When Bi₃In₄P (#38) is calculated with MACE-MPA-0 (machine-learned potential), the volume is 29 Å³ per atom.

When C₄MoW₃ (#44) (uniaxial strain ε = +1.5% along [100]) is calculated with DFT (PBEsol), the longest distance from C to its first shell of neighbours is 2.198 Å and the mean transverse strain is -0.328 %.

When CdHgTe₂ (#156) is calculated with DFT-LDA, the elastic constant C44 is 11.93 GPa, the Poisson's ratio (Hill average) is 0.357, the longitudinal speed of sound in a polycrystal is 3.038 km/s, the transverse speed of sound in a polycrystal is 1.433 km/s and the elastic Debye temperature is 148.6 K.

We ran r2SCAN meta-GGA on CsNaGe2Br6 (Pm) and found that its volume is 36 Å³ per atom.

When TaW₂ (#69) (uniaxial strain ε = +0.75% along [010]) is calculated with DFT (PBE), the volume is 17 Å³ per atom.

We ran DFT (PBEsol) on La₃O₉ScTi₂ (#123) and found that its volume is 12 Å³ per atom.

We ran PET-MAD-S 1.6 (machine-learned potential) on Ge₂N₄Si (#11) (+3% [001] uniaxial strain, lateral dimensions fixed) and found that its energy relative to the unstrained cell is 10.84 meV/atom and its uniaxial stress, positive in tension is 9.867 GPa.

We ran GFN1-xTB (tight binding) on PdNi3Si4 (Pm) (+1.2% uniaxial strain along [001]) (remark: doubtful: it relaxed to a cell whose proportions differ from the given one's by over 8%) and found that its volume is 14 Å³ per atom.

We ran DFT (PBE) on GeNiPt₃Si₃ (#6) (-1.6% (001) biaxial strain) and found that its density of states within about 0.2 eV of the Fermi level is 0.313 states/eV per atom, its energy relative to the unstrained cell is 5.963 meV/atom and its mean in-plane stress, positive in tension is -3.858 GPa.

We ran r2SCAN meta-GGA on SnCd2SeTe2 (P-3m1) and found that its volume is 28 Å³ per atom.

When rock-salt YSe (Fm-3m) (at 1.5 GPa) is calculated with SCAN, the density of states within about 0.2 eV of the Fermi level is 0.481 states/eV per atom and the mean Fermi velocity is 8.752 10⁵ m/s.

When La₃Ni₂ (#148) is calculated with r2SCAN meta-GGA, the formation energy is -0.2 eV per atom.

We ran DFT (PBE) on GdYBi2 (R-3m) and found that its volume is 32 Å³ per atom.

We ran DFT (PBE) on NbO₆SnSr₂ (#123) and found that its volume is 14 Å³ per atom.

When C₂GeMn₆Zn (#123) (uniaxial strain ε = +1% along [001]) is calculated with DFT (PBE), the net magnetic moment is 0.8 μB per atom.

We ran DFT (PBE) on CsRbCl2 (P-3m1) and found that its volume is 42 Å³ per atom.